β-lithium metatitanate (space group C2/c, No. 15) by HSE06 => computed minimum direct band gap 4.96 eV, computed E_g (with SOC) 4.76 eV
Al1 Sc2 Y1 (space group P4/mmm, No. 123) by r²SCAN => width of the photon-energy range with hyperbolic dispersion 0.00 eV, mean interband ε″ (800–2500 nm) 37
Li3 Pu2 S6 Ti1 (space group C2/m, No. 12) by r²SCAN => average QTAIM atomic volume of Li 3.9 Å3, average QTAIM atomic volume of Pu 19.9 Å3, average QTAIM atomic volume of Ti 10.2 Å3, average QTAIM atomic volume of S 29.6 Å3
Mn1 Pd4 Ti3 (space group P4/mmm, No. 123) by r²SCAN => manganese site moment 3.33 Bohr magnetons